DFT results

| Compound | System | Theory | Remark | s-like net spin within the atom's PAW radius [electrons] | p-orbital spin population in the atom's PAW sphere [electrons] | d contribution to the atomic spin moment inside the PAW sphere [electrons] |
|---|---|---|---|---|---|---|
| amorphous InGaZnO$_{4}$ cooled from the melt at 270 K/ps | In atom (neighbours O at 2.05, 2.10, 2.10, 2.18 and 2.35 Å; H at 2.30 Å; nearest metal Zn at 3.15 Å; 2.3 Å from the defect) at interstitial H (charge 0; as H on metal; nearest metals Zn at 1.8 Å, Zn at 2.0 Å, In at 2.3 Å, Ga at 2.7 Å and Ga at 3.1 Å) | LAK on r2SCAN geometries | a learned potential made the glass; this form is never the stable one in HSE06 | -0.004 | -0.006 | 0.001 |